Task: estimate the MS2 result for IrAsTe (space group P213).
Answer: volume 19.4 Å³/atom

Task: estimate the GGA-PBEsol result for F(S) (next to 3 Cr) in strontium copper chromium sulfide (SrCuCrS3) (space group P21/m) (8.33% F).
Answer: net spin moment of the cell 12.96 μB and largest spin moment on one atom 2.944 μB

Task: estimate the DFT-LDA result for a (100) thin film of indium phosphide (InP) (about 14 Å thick, with As for the outermost P).
Answer: electron affinity 4.29 eV

Q: What does r²SCAN give for intermetallic UHg2 (space group P6/mmm)?
A: The density of states within about 0.2 eV of the Fermi level is 0.639 states/eV per atom, the mean Fermi velocity is 3.476 10⁵ m/s, the spin polarisation near the Fermi level is 46.57 % and the largest spin moment on one atom is 3.056 μB.

Task: estimate the HISS result for intermetallic SrCaBi6 (space group P4/mmm) (remark: doubtful).
Answer: density of states within about 0.4 eV of the Fermi level 0.467 states/eV per atom

Q: What does r²SCAN give for intermetallic U2Ni2In (space group P4/mbm) (remark: doubtful)?
A: The formation energy is -0.18 eV/atom.

Task: estimate the GGA-PBEsol result for the intermetallic BaRhCu2 (11-20) surface (space group R-3m) (8.5 Å film).
Answer: work function 3.44 eV

Task: estimate the r²SCAN result for a neutral Ca-on-Cu antisite in Ca4IrCu (space group C2/c) (24-atom cell).
Answer: mean outward shift of the defect site's first shell of neighbours 0.247 Å and largest shift of a host atom 0.548 Å

Task: estimate the HSE result for Sb(As) in BaPtAs2O8 (space group P-3) (1 in 6).
Answer: calculated widest gap near the Fermi level 4.016 eV and calculated gap between filled and empty levels 4.016 eV

Q: What does r²SCAN give for the (001) surface plane of hafnium titanium vanadium oxide (HfTi2VO8) (space group Immm) (9.9 Å film)?
A: The ionization potential is 5.90 eV.

Task: estimate the MACE-MPA-0 (machine-learned potential) result for Y substituting for Sr in SrSc2O4 (space group Cmcm) (1 in 6).
Answer: substitution energy -1.22 eV

Task: estimate the GGA-PBEsol result for the (11-20) surface plane of chromium gallium carbide (Cr2GaC) (space group R-3m) (5.7 Å film).
Answer: surface energy 2.60 J/m2